DFT results

monoclinic Mg2Nb2O7 (space group P2_1/c, No. 14)
functional: HSE06
calculated Eg^dir: 4.63 eV

monoclinic Cu2CdSiSeS3 (space group Cm, No. 8), (010)-oriented surface
functional: r2SCAN
surface energy σ: 0.60 J m-2